Within HSE06 on r2SCAN geometries, an O vacancy holding two H (charge +1; as two H on metals; the missing O was bonded to 2 In and 2 Zn; nearest metals In at 2.0 Å, In at 2.2 Å, Zn at 2.2 Å, Zn at 2.3 Å and Ga at 3.4 Å) in underdense amorphous InGaZnO$_{4}$ of density 5.24 g/cm³ (remark: not checked against measurements; a learned potential made the glass; this form is never the stable one in HSE06) is found to have an rms EPR linewidth ΔB$_{rms}$ (whole pattern, In, Ga and H hyperfine structure) of 16.1 mT, a standard deviation of the complete electron paramagnetic resonance line shape from hyperfine coupling to all indium, gallium and hydrogen nuclei but the single largest contributor of 8.7 mT and an unpaired-spin participation ratio relative to the cell size (about 170 atoms) of 0.048.